Calculated properties

Calculations on interstitial iron (Fe_i) in InAl3P4 [P-43m, No. 215] (chemically ordered alloy) with r2SCAN yield a d_min(Fe–P), q = +3 of 2.31 Å, a d_min(Fe–P), q = +2 of 2.33 Å, a d_min(Fe–P), q = +1 of 2.28 Å and a d_min(Fe–P), q = 0 of 2.30 Å.
Calculations on iron replacing aluminum (Fe_Al) in Ga3AlP4 [P-43m, No. 215] (chemically ordered alloy) with r2SCAN yield a d_min(Fe–P), q = 0 of 2.34 Å, an off-center distance of the Fe dopant, charge state 0 of 0.00 Å, a d_min(Fe–P), q = -1 of 2.32 Å, an off-center distance of the Fe dopant, charge state -1 of 0.00 Å, a d_min(Fe–P), q = -2 of 2.27 Å and an off-center distance of the Fe dopant, charge state -2 of 0.01 Å.